First-principles data

[r²SCAN] SrInVF6 (P312): hole mass (harmonic mean over directions) = 3.026 m_e, largest spin moment on one atom = 1.856 μB
[PBEsol] Rb3KZn2Pb2 (Pm), -0.75% (001) biaxial strain (remark: doubtful: the gap is so narrow that the bands may be inverted): hole mass (harmonic mean over directions) = 0.980 m_e
[r²SCAN] CdZn4S2Se3 (R3m), +1.2% (0001) biaxial strain: hole mass (harmonic mean over directions) = 0.322 m_e, energy relative to the unstrained cell = 2.388 meV/atom, mean in-plane stress, positive in tension = 1.498 GPa
[r2SCAN+rVV10] C3H9ClSi (P2_1/m), pressurized to 1.5 GPa (remark: doubtful): hole mass (harmonic mean over directions) = 1.611 m_e